Simulation summary

| Crystal | Space group | System | Theory | Remark | Result |
|---|---|---|---|---|---|
| β-trisilicon tetranitride | - | Se(N), Wyckoff position 2c, 3-fold coordinated by Si, mean distance 1.73 Å, elemental reservoirs | HSE06 | not checked against measurements | defect formation enthalpy with the Fermi energy at midgap 5.80 eV; most stable charge state with the Fermi level at midgap 1 e; charge-state +2 formation energy (E_F at the VB maximum) 2.58 eV; charge-state +1 formation energy (E_F at the VB maximum) 2.91 eV; charge-state -1 formation energy (E_F at the VB maximum) 10.38 eV |
| trigonal lithium metaniobate | - | W(Li), chemical potentials referenced to the elemental phases | HSE06 | an unsure finite-size correction; a hybrid suits this metal reservoir poorly; not checked against measurements | defect formation enthalpy with the Fermi energy at midgap -1.50 eV; most stable charge state with the Fermi level at midgap 5 e; charge-state +5 formation energy (E_F at the VB maximum) -14.58 eV |
| bixbyite dysprosium sesquioxide | - | P(i), chemical potentials referenced to the elemental phases | rev-vdW-DF2 with HSE06 band edges | a lower state may be missing; an unsure finite-size correction; the guest's 4f shell is frozen; not checked against measurements | defect formation enthalpy with the Fermi energy at midgap 2.53 eV; most stable charge state with the Fermi level at midgap 3 e |
| hafnium zirconate | P-1 | C(Zr), atomically ordered alloy, each species in equilibrium with its pure elemental phase | r2SCAN with HSE06 band edges | not checked against measurements | defect formation enthalpy with the Fermi energy at midgap 9.27 eV; most stable charge state with the Fermi level at midgap 0.00 e |